Computed values

Task: estimate the r²SCAN result for CCoSc (P4₂/mmc, No. 131) (spins ferromagnetic) (remark: doubtful).
Answer: magnetic moment per atom 0.35 μB per atom

Q: What does TASK give for H₂LaO₄Yb (Pm, No. 6)?
A: The energy at which optical absorption first reaches 10 per micrometre is 6.701 eV, the R at 589 nm is 7.954 %, the refractive index at 589 nm is 1.786, the extinction coefficient at 589 nm is 0.000, the refractive index at 193 nm is 2.224 and the extinction coefficient at 193 nm is 0.042.